Calculated properties

Task: estimate the HSE06 hybrid DFT result for a KLiYF5(010) slab [#14] (outermost layer F, subsurface Li, from the bulk band edges).
Answer: ionization energy 9.87 eV

Task: estimate the r2SCAN meta-GGA result for F on O's site next to La on Hf's site in HfZrO4 [Pc] (an ordered alloy).
Answer: E_bind for (F_O–La_Hf) (q = +1) from F_O (q = +1) + La_Hf (q = 0) (energy released on pairing) 0.19 eV, E_bind for (F_O–La_Hf) (q = 0) from F_O (q = +1) + La_Hf (q = -1) (energy released on pairing) 0.33 eV, E_bind for (F_O–La_Hf) (q = -1) from F_O (q = 0) + La_Hf (q = -1) (energy released on pairing) 0.33 eV and E_bind for (F_O–La_Hf) (q = -2) from F_O (q = -1) + La_Hf (q = -1) (energy released on pairing) 0.41 eV

Q: What does r2SCAN meta-GGA give for a LaRhAl6(102) slab [#123] (outermost layer Al, subsurface 2 Al)?
A: The displacement of surface aluminum atoms away from the middle of the slab is -0.53 Å.

Q: What does HSE06 hybrid DFT give for an YSc5N6(111) slab [#12] (outermost layer YScN2, subsurface Sc2N2, from the bulk band edges)?
A: The ionization energy is 3.50 eV.